Simulation summary

Crystal, Symmetry, Case, expt., Theory, Remark, Calculated energy band gap [eV]
RuCo2Al, Fm-3m, "(110) surface, 6.1 Å film", -, DFT-PBEsol, -, 0.0
HfTiMoC2N, Imm2, -, -, r2SCAN+SOC, -, 0.0
MgZrRh, Pnma, "(100)-oriented surface, 11.1 Å thick film", -, DFT-HSE06, -, 0.0
WTiO4, I41md, "(110)-oriented surface, 4.7 Å thick film", -, HSE12, doubtful, 0.2
PdAu3In3Sn3, P3m1, -, -, DFT-HSE06, -, 0.0
TaNb2, Cmmm, -, -, DFT (LDA), -, 0.0
Pb4CdS5, Immm, "(100) surface, 8.2 Å film", -, HSE12s, -, 2.1
lanthanum tribromide (LaBr3), -, "film with its surfaces parallel to the (0001) planes, around 11 angstroms thick, outermost bromine swapped out for chlorine", -, DFT-HSE06, -, 4.5
NpRh3, R-3m, -, "NpRh3 (Pm-3m): band gap = 0 eV (a metal, no gap)", DFT-PBEsol, -, 0.0
LaSbO4, C2/c, -, -, DFT-r2SCAN, -, 3.1
AlInGe2O7, Imma, -, -, TPSS, -, 2.1
LaAuCu2, R3m, "(11-20) surface, 4.3 Å film", -, DFT-HSE06, -, 0.0